First-principles data

| Formula | Symmetry | Theory | Energy above hull (E_hull) [meV/atom] | Cohesive energy of the solid [eV per atom] | Crystal density [g/cm³] |
|---|---|---|---|---|---|
| alpha-zirconium oxide phosphate | - | r2SCAN | 0.0 | 6.45 | 3.72 |
| BaSrGeO4 | P212121 | r2SCAN | 0.0 | 5.47 | 5.47 |